DFT results

crystal, space group, case, method, result
zinc-blende GaBi, F-43m, -, WC, density of electronic states g(E) within roughly 0.2 eV on either side of the Fermi level 0.104 states/eV per atom
(110)-oriented CoAgAl2 surface, No. 99, 6.8 Å film, DFT-PBEsol, density of electronic states g(E) within roughly 0.2 eV on either side of the Fermi level 0.585 states/eV per atom; largest atomic spin magnetic moment 0.000 Bohr magnetons